DFT results

Formula  System  Theory  Shortest distance from the molecule's Hf to an inhibitor's H [angstrom]  z(Hf, precursor) − z(top heavy atom, undisturbed layer) [angstrom]  net QTAIM (Bader) charge of the adsorbed species [e]
bare W(110)  HfCl4 adsorbed on a full inhibitor layer of acetylacetone (enol) (bound by Hacac → C5H7O2* + ½ H2; 2.7 per nm²), 1.48 nm² cell  r2SCAN+rVV10  2.77  3.1  -0.01